Simulation summary

Compound & Case & Functional & Remark & Result \\
\hline
pristine α-Al2O3(0001) & ordered monolayer of the phosphonic acid C11H25O4P (R-PO(OH)2 → RPO3H* + H*, R = 11-hydroxyundecyl, H* on a surface anion), grafting density 2.56 molecules/nm², 1 per simulation cell & optB88-vdW on rev-vdW-DF2 geometries & not checked against measurements; protons moved, so the layer isn't quite the equation's product; includes a rearrangement of the surface & monolayer formation energy per molecule from the uncoated substrate and the vapor (negative values favorable) -5.65 eV \\
bare Mo(110) & ordered monolayer of the phosphonic acid C12H27O3P (R-PO(OH)2 → RPO3* + H2, R = dodecyl), 4.09 molecules per nm², 2 per cell & BEEF-vdW on rev-vdW-DF2 geometries & not checked against measurements & monolayer formation energy per molecule from the uncoated substrate and the vapor (negative values favorable) -3.56 eV; Φ_bare 4.80 eV \\
bare W(110) & ordered monolayer of the amine C10H6F17N (R-NH2 → RNH2*, R = 1H,1H,2H,2H-perfluorodecyl), 2.36 molecules per nm², 1 per cell & BEEF-vdW on rev-vdW-DF2 geometries & not checked against measurements & monolayer formation energy per molecule from the uncoated substrate and the vapor (negative values favorable) -1.68 eV; Φ_bare 5.06 eV \\
pristine Cu(111) & ordered monolayer of the thiol C6HF5S (R-SH → RS* + ½ H2, R = pentafluorophenyl), grafting density 3.04 molecules/nm², 1 per simulation cell & BEEF-vdW on rev-vdW-DF2 geometries & not checked against measurements; without the metal adatoms that real thiolates bind & monolayer formation energy per molecule from the uncoated substrate and the vapor (negative values favorable) -1.04 eV \\
(-111) face of bare monoclinic HfO2 & ordered monolayer of the thiol C12H26S (R-SH → RS* + H*, R = dodecyl, H* on a surface anion), grafting density 4.58 molecules/nm², 2 per simulation cell & optB88-vdW on rev-vdW-DF2 geometries & not checked against measurements; protons moved, so the layer isn't quite the equation's product & monolayer formation energy per molecule from the uncoated substrate and the vapor (negative values favorable) -2.53 eV \\
H/Ge(100)-(2×1) (1 H on each dimer atom) & ordered monolayer of the alkene C8H8 (Ge-H* + R-CH=CH2 → Ge-CH2CH2R*, R = phenyl), grafting density 3.13 molecules/nm², 2 per simulation cell & BEEF-vdW on rev-vdW-DF2 geometries & not checked against measurements & monolayer formation energy per molecule from the uncoated substrate and the vapor (negative values favorable) -1.18 eV \\
(0001)-oriented alpha-quartz SiO2 substrate with 9.7 geminal surface hydroxyls per nm² & ordered monolayer of the aminosilane C16H34F3NSi (O-H* + R-SiMe2(NMe2) → O-SiMe2R* + HNMe2, R = 12,12,12-trifluorododecyl), grafting density 1.95 molecules/nm², 2 per simulation cell & r2SCAN+rVV10 on rev-vdW-DF2 geometries & not checked against measurements & monolayer formation energy per molecule from the uncoated substrate and the vapor (negative values favorable) -1.35 eV \\
bare rutile TiO2(110) & ordered monolayer of the thiol C12H26S (R-SH → RS* + H*, R = dodecyl, H* on a surface anion), grafting density 5.23 molecules/nm², 2 per simulation cell & BEEF-vdW on rev-vdW-DF2 geometries & not checked against measurements; sensitive to the slab's thickness; not every molecule is bonded to the surface; protons moved, so the layer isn't quite the equation's product & monolayer formation energy per molecule from the uncoated substrate and the vapor (negative values favorable) -1.02 eV \\